Computed values

With harmonic transition-state theory on optB88-vdW//rev-vdW-DF2, we obtain for the dissociation step *Hf(HCl)(NH)Cl → *Hf(NH)Cl + *HCl on the (100) facet of HfN terminated by both Hf and N (remark: the same calculation in rev-vdW-DF2 missed its lab check on barriers; freeing the products takes more than this barrier; a reactant or product has no intact minimum; further bonds break past the saddle) a log10 of the forward rate constant in s⁻¹ (200 °C) of 10.6, a log10 of the forward rate constant in s⁻¹ (300 °C) of 10.9 and a log10 of the forward rate constant in s⁻¹ (400 °C) of 11.1.
Calculations on the reaction CH3* → CH2* + H* on Al/Sc-terminated Al3Sc(111) precovered with 8.6 CH3 per nm² (1.16 nm² cell) with harmonic transition-state theory on rev-vdW-DF2 (remark: this method missed its lab check on clean surfaces' barriers) yield a log10 of the forward rate constant in s⁻¹ (200 °C) of 2.7, a log10 of the forward rate constant in s⁻¹ (300 °C) of 4.5, a log10 of the forward rate constant in s⁻¹ (400 °C) of 5.8 and a log10 of the backward rate constant in s⁻¹ (300 °C, per site at unit coverages) of 2.7.